Rb2Ba2O3 in C2/m; r2SCAN; density 4.53 g/cm³; energy above competing phases 29 meV/atom; cohesive energy 4.02 eV/atom
monoclinic ZnWO$_{4}$; HSE06; calculated least direct gap 4.44 eV
Sc$_{2}$O$_{2}$S in P6$_{3}$/mmc; r2SCAN; electronic permittivity by r2SCAN 5.81
Ba$_{2}$NiUO$_{6}$ in Fm$\bar{3}$m, (110) slab; r²SCAN+U; surface energy 0.97 J/m²
Mn$_{2}$HfO$_{6}$ in Pbcn; r²SCAN+U; largest atomic moment 2.52 μB; magnetisation 0.00 T; lead of parallel spins over the best other order -14.9 meV per magnetic atom
LiCu$_{4}$Se$_{4}$ in P$\bar{3}$m1, spin polarization neglected; r2SCAN; density 5.79 g/cm³; cohesive energy 3.41 eV/atom; states at Fermi level 0.27 per eV per atom
RbAlF$_{4}$ in P4/mbm; r2SCAN; formation energy -3.65 eV per atom
NaCuTiS$_{3}$ in Pnma; r2SCAN; net magnetic moment 0.00 μB per atom
KSc$_{2}$F$_{7}$ in Cmmm; HSE06; calculated band gap 8.34 eV
Ba3ScB9O18 in P63/m; r2SCAN; net magnetic moment 0.00 μB per atom
Mn$_{2}$Co$_{3}$Si in P6$_{3}$/mmc; r2SCAN; largest atomic moment 3.73 μB; magnetisation 1.99 T; size of the spin polarisation at Fermi level 48 %; lead of parallel spins over the best other order 53 meV per magnetic atom
LiAgO2 in P21/c, (100) surface; r2SCAN; surface energy 0.92 J/m²
Y$_{2}$MnFeO$_{6}$ in P2$_{1}$/c; r2SCAN; density 5.71 g/cm³; energy above competing phases 14 meV/atom; cohesive energy 6.23 eV/atom
LiAg2F4 in Fddd; r2SCAN; volume 13.4 Å³ per atom
Na2LiP in P63/mmc; HSE06; calculated least direct gap 1.58 eV
BaCdS2 in Pnma; r²SCAN+rVV10; density 4.95 g/cm³; energy above competing phases 12 meV/atom; cohesive energy 4.06 eV/atom